DFT results

At the r²SCAN level, Li$_{2}$Ta$_{2}$CN$_{2}$ [P6$_{3}$mc] (non-spin-polarized) shows an atomic volume of 9.8 Å^3/atom.
At the r2SCANh level, KNaLaTaO$_{5}$ [P4/nmm] shows an atomic volume of 15.4 Å^3/atom.